| Compound | System | Functional | Remark | Result |
|---|---|---|---|---|
| α-quartz SiO2 | complex formed by interstitial F and a S-on-O substitution, charge 0, spin 1/2, about C1 symmetry, nucleus: O with 2 Si at 1.61 to 1.62 Å, 2.89 Å from the atom with the most spin | HSE06 hybrid DFT | - | ¹⁷O Fermi contact term -9.68 MHz; axial component of the ¹⁷O hyperfine tensor, (A∥ − A_iso)/2 -5.38 MHz; ¹⁷O CQ -4.99 MHz; quadrupole asymmetry parameter 0.18; integrated spin magnetization in the atom's Voronoi volume 0.033 electrons; PAW-sphere s spin population of the atom 0.001 electrons |
| hydroxyl-covered (0001) face of hexagonal La2O3 with an areal density of 10.0 OH nm⁻² | reaction O-H* + O-AlCl2* → (O)2AlCl* + HCl (later ligand exchange; following O-H* + AlCl3 → O-AlCl2* + HCl; the grafted Al is bonded to one O and one OH of the surface), 1.20 nm² surface cell | r2SCAN+rVV10 | not checked against measurements; the initial surface has a lower form | overall reaction energy, products separated 1.58 eV |
| Ga2O3 (amorphous) | Ga atom (neighbours O at 1.82, 1.86, 1.86 and 1.87 Å; nearest metal Ga at 3.11 Å; 4.95 Å from the defect) at an O vacancy with one H 2.1 Å away (charge 0; as H on metal; the missing O was bonded to 3 Ga; the metals nearest to the vacant site are Ga at 1.1 Å, Ga at 1.8 Å, Ga at 3.0 Å, Ga at 3.5 Å and Ga at 3.7 Å) | r2SCAN meta-GGA | not checked against measurements; a learned potential made the glass; this method's Ga and In couplings were 30 to 70% too small in two measured radicals; the isotropic part lacks core polarization; this form is never the stable one in HSE06 | Fermi contact term of the ⁶⁹Ga nucleus 13.3 MHz; principal ⁶⁹Ga hyperfine coupling constant of smallest magnitude 12.7 MHz; principal ⁶⁹Ga hyperfine coupling constant of intermediate magnitude 12.8 MHz; largest-magnitude ⁶⁹Ga A-tensor principal component 14.4 MHz |
| clean Mo(110) | Hf atom (bonded to 4 O, and to Mo of the surface) of intact adsorbed Hf(OtBu)4, coverage 0.65 × 10¹⁴ cm⁻² | r2SCAN ΔSCF on r2SCAN+rVV10 geometries | not checked against measurements; less sure for a transition metal in a compound | core-level Hf 4f7/2 binding-energy shift (relative to Hf bonded to 4 O in gaseous Hf(OtBu)4, after adding the adsorbate-free surface's work function) -1.30 eV; initial-state part of the Hf 4f7/2 shift (relative to Hf bonded to 4 O in gaseous Hf(OtBu)4, after adding the adsorbate-free surface's work function) 1.57 eV; final-state (screening) part of the Hf 4f7/2 shift (relative to Hf bonded to 4 O in gaseous Hf(OtBu)4, after adding the adsorbate-free surface's work function) -2.87 eV |